DFT results

β-silicon nitride, interstitial Ag, charge -1, atom: N with 3 Si at 1.72 to 1.83 Å, 4.3 Å from the defect
functional: HSE06 ΔSCF on r2SCAN geometries
remark: such values missed their lab check
N 1s BE shift referenced to the same crystallographic site in the pristine host: -0.84 eV
N 1s core-level binding energy shift relative to the average over N sites in the perfect crystal: -1.14 eV

amorphous SiO2 with 4.1 OH per nm², N atom (in C9H24HfN3; bonded to 2 C and Hf; one of 2 alike) of the adsorbed product of the step O-H* + Hf(NEtMe)4 → O-Hf(NEtMe)3* + HNEtMe, coverage 0.69 per nm²
functional: r2SCAN ΔSCF on r2SCAN+rVV10 geometries
remark: not checked against measurements; one small patch, and a learned potential made the glass; the surface is metastable, as it has a lower form; the product may have lower forms
N 1s CLS (reference: N bound to 2 C and 1 Hf in gas-phase TEMAHf): 0.54 eV
N 1s initial-state shift vs. N bonded to 2 C and Hf in TEMAHf vapor: 1.00 eV
final-state contribution to the N 1s core-level shift relative to N bonded to 2 C and Hf in gas-phase Hf(NEtMe)4: -0.46 eV